RbSeS2 in P1, #1 / r2SCAN meta-GGA / r2SCAN gap without the coupling 1.45 eV